Relaxed structures from a DFT study of interstitial H in ZnS (F-43m)

They can include metastable forms, forms that only their symmetry keeps from distorting, and reference structures, such as a clean host or a free molecule. Many lattices were held, and may come from another functional. Learned potentials proposed many of the starting structures, and made any amorphous part.

A supercell with the defect (1 H, 32 S and 32 Zn atoms, charge +1), relaxed in r2SCAN:
65
Lattice="0 10.7803 0 -10.7803 0 0 0 0 10.7803" pbc="T T T"
Zn -10.778 5.396 -0.001
Zn -2.689 8.087 -0.001
S -9.431 1.348 1.345
S -4.023 1.313 1.309
S -1.345 4.037 1.339
S -6.772 4.062 1.309
S -9.429 6.739 1.347
S -4.048 6.741 1.339
S -6.737 9.434 1.345
S -1.346 9.436 1.347
Zn -5.824 2.261 2.264
Zn -2.595 5.491 2.62
Zn -0.001 2.691 2.693
Zn -8.118 5.393 2.715
Zn -10.773 8.093 2.688
Zn -5.394 8.084 2.693
Zn -8.136 10.73 2.692
Zn -2.692 10.748 2.715
H -4.62 3.468 3.484
S -1.346 1.342 4.034
S -9.446 4.042 4.041
S -6.743 6.739 4.034
S -4.043 9.42 4.041
S -6.774 1.311 4.064
S -1.319 6.766 4.058
S -9.444 9.422 4.055
S -3.836 4.249 4.245
Zn -8.12 2.712 5.397
Zn -10.766 5.399 5.402
Zn -8.088 8.086 5.397
Zn -2.686 8.099 5.402
Zn -5.373 10.746 5.397
Zn 0.001 10.778 5.397
Zn -2.593 2.62 5.495
Zn -5.465 5.492 5.495
S -9.431 1.348 6.737
S -4.049 1.341 6.738
S -6.744 4.036 6.738
S -9.425 6.745 6.742
S -6.737 9.435 6.737
S -1.34 9.441 6.742
S -1.318 4.06 6.765
S -4.025 6.768 6.766
Zn -10.772 2.686 8.097
Zn -5.394 2.691 8.086
Zn -8.088 5.396 8.088
Zn -2.686 5.4 8.103
Zn -10.777 8.089 8.09
Zn -5.4 8.094 8.097
Zn -8.09 10.776 8.086
Zn -2.689 10.778 8.088
S -6.737 1.348 9.431
S -1.346 1.349 9.434
S -4.043 4.043 9.417
S -9.442 4.057 9.42
S -6.736 6.739 9.434
S -1.34 6.745 9.438
S -9.429 9.437 9.434
S -4.028 9.423 9.42
Zn -8.136 2.691 10.731
Zn -5.395 10.73 10.731
Zn -2.692 2.713 10.75
Zn -5.372 5.393 10.75
Zn -8.09 8.084 10.778
Zn -0.001 10.776 10.778

A supercell with the defect (1 H, 32 S and 32 Zn atoms, charge +1), relaxed in HSE06:
65
Lattice="0 10.7803 0 -10.7803 0 0 0 0 10.7803" pbc="T T T"
Zn -10.777 5.398 -0.001
Zn -2.687 8.089 -0.001
S -9.431 1.346 1.345
S -4.022 1.311 1.306
S -1.345 4.037 1.339
S -6.774 4.063 1.306
S -9.428 6.738 1.348
S -4.049 6.741 1.339
S -6.739 9.435 1.345
S -1.347 9.437 1.348
Zn -5.832 2.253 2.253
Zn -2.594 5.491 2.62
Zn -0.001 2.688 2.691
Zn -8.115 5.392 2.716
Zn -10.772 8.094 2.684
Zn -5.397 8.084 2.691
Zn -8.139 10.727 2.694
Zn -2.694 10.75 2.716
H -4.617 3.471 3.498
S -1.347 1.342 4.035
S -9.447 4.041 4.039
S -6.743 6.738 4.035
S -4.045 9.418 4.039
S -6.776 1.31 4.063
S -1.319 6.766 4.059
S -9.446 9.419 4.057
S -3.835 4.251 4.249
Zn -8.116 2.715 5.395
Zn -10.764 5.401 5.402
Zn -8.087 8.087 5.398
Zn -2.685 8.102 5.402
Zn -5.37 10.749 5.395
Zn -10.779 10.778 5.398
Zn -2.591 2.622 5.497
Zn -5.463 5.494 5.497
S -9.429 1.348 6.736
S -4.049 1.341 6.739
S -6.744 4.036 6.739
S -9.424 6.745 6.743
S -6.737 9.436 6.736
S -1.34 9.441 6.743
S -1.316 4.061 6.767
S -4.024 6.77 6.767
Zn -10.77 2.683 8.097
Zn -5.397 2.688 8.087
Zn -8.087 5.398 8.089
Zn -2.684 5.401 8.103
Zn -10.776 8.09 8.091
Zn -5.402 8.096 8.097
Zn -8.091 10.774 8.084
Zn -2.687 10.778 8.089
S -6.74 1.346 9.433
S -1.347 1.349 9.435
S -4.043 4.042 9.415
S -9.444 4.058 9.419
S -6.736 6.739 9.435
S -1.339 6.746 9.44
S -9.429 9.436 9.435
S -4.027 9.421 9.419
Zn -8.139 2.692 10.728
Zn -5.393 10.727 10.728
Zn -2.692 2.716 10.75
Zn -5.37 5.393 10.75
Zn -8.091 8.083 10.777
Zn -0.002 10.775 10.777

A supercell with the defect (1 H, 32 S and 32 Zn atoms, charge +1), relaxed in PBEsol:
65
Lattice="0 10.7803 0 -10.7803 0 0 0 0 10.7803" pbc="T T T"
S -9.436 1.345 1.343
S -4.023 1.31 1.303
S -1.344 4.039 1.338
S -6.775 4.062 1.304
S -9.428 6.738 1.347
S -4.046 6.742 1.338
S -6.74 9.43 1.343
S -1.347 9.437 1.347
Zn -5.824 2.261 2.263
Zn -2.594 5.491 2.623
Zn -0.004 2.688 2.691
Zn -8.116 5.391 2.717
Zn -10.77 8.095 2.685
Zn -5.398 8.082 2.691
Zn -8.136 10.73 2.687
Zn -2.695 10.749 2.717
H -4.625 3.462 3.492
S -1.347 1.342 4.036
S -9.448 4.041 4.039
S -6.743 6.738 4.036
S -4.045 9.417 4.039
S -6.778 1.307 4.063
S -1.316 6.769 4.059
S -9.443 9.423 4.054
S -3.826 4.26 4.254
Zn -8.118 2.715 5.396
Zn -10.764 5.4 5.403
Zn -8.088 8.086 5.397
Zn -2.685 8.101 5.403
Zn -5.37 10.748 5.396
Zn 0.001 10.777 5.397
Zn -2.592 2.626 5.497
Zn -5.459 5.494 5.498
S -9.43 1.348 6.735
S -4.048 1.342 6.738
S -6.744 4.038 6.738
S -9.424 6.746 6.743
S -6.737 9.435 6.735
S -1.34 9.441 6.743
S -1.313 4.061 6.769
S -4.024 6.773 6.769
Zn -10.768 2.683 8.099
Zn -5.398 2.688 8.086
Zn -8.088 5.397 8.09
Zn -2.684 5.402 8.104
Zn -10.777 8.089 8.09
Zn -5.402 8.097 8.099
Zn -8.094 10.772 8.082
Zn -2.689 10.778 8.09
S -6.741 1.344 9.427
S -1.347 1.349 9.434
S -4.043 4.042 9.414
S -9.441 4.056 9.421
S -6.736 6.739 9.434
S -1.339 6.747 9.439
S -9.43 9.435 9.433
S -4.029 9.425 9.421
Zn -8.136 2.685 10.732
Zn -5.4 10.73 10.732
Zn -2.693 2.716 10.75
Zn -10.777 5.397 10.779
Zn -5.369 5.393 10.75
Zn -8.093 8.08 10.776
Zn -2.688 8.089 10.779
Zn -0.005 10.773 10.776

A supercell with the defect (1 H, 32 S and 32 Zn atoms, charge +1), relaxed in RPBE:
65
Lattice="0 10.7803 0 -10.7803 0 0 0 0 10.7803" pbc="T T T"
Zn -10.777 5.399 0
Zn -2.687 8.089 0
S -9.429 1.348 1.345
S -4.014 1.315 1.308
S -1.343 4.036 1.337
S -6.77 4.071 1.308
S -9.427 6.739 1.347
S -4.049 6.742 1.337
S -6.737 9.437 1.345
S -1.346 9.438 1.347
Zn -5.828 2.257 2.259
Zn -2.599 5.486 2.618
Zn -0.002 2.687 2.69
Zn -8.116 5.392 2.719
Zn -10.773 8.093 2.684
Zn -5.398 8.084 2.69
Zn -8.135 10.73 2.697
Zn -2.694 10.749 2.719
H -4.632 3.455 3.481
S -1.346 1.342 4.033
S -9.449 4.041 4.039
S -6.743 6.739 4.033
S -4.044 9.416 4.039
S -6.774 1.312 4.072
S -1.321 6.764 4.057
S -9.446 9.42 4.057
S -3.842 4.243 4.239
Zn -8.118 2.717 5.397
Zn -10.766 5.4 5.402
Zn -8.087 8.086 5.399
Zn -2.685 8.099 5.402
Zn -5.368 10.747 5.397
Zn -10.779 10.779 5.399
Zn -2.597 2.62 5.492
Zn -5.465 5.489 5.492
S -9.429 1.348 6.737
S -4.05 1.341 6.739
S -6.744 4.035 6.739
S -9.425 6.745 6.743
S -6.737 9.436 6.737
S -1.34 9.441 6.743
S -1.318 4.06 6.765
S -4.025 6.768 6.765
Zn -10.771 2.682 8.097
Zn -5.398 2.687 8.087
Zn -8.087 5.398 8.09
Zn -2.684 5.402 8.101
Zn -10.776 8.09 8.091
Zn -5.403 8.095 8.097
Zn -8.09 10.775 8.086
Zn -2.687 10.779 8.09
S -6.738 1.347 9.434
S -1.345 1.349 9.435
S -4.043 4.042 9.413
S -9.443 4.059 9.419
S -6.736 6.74 9.435
S -1.339 6.746 9.439
S -9.429 9.437 9.435
S -4.026 9.422 9.419
Zn -8.134 2.694 10.733
Zn -2.692 2.718 10.749
Zn -5.367 5.394 10.749
Zn -5.391 10.731 10.733
Zn -8.09 8.084 10.779
Zn -0.001 10.776 10.779
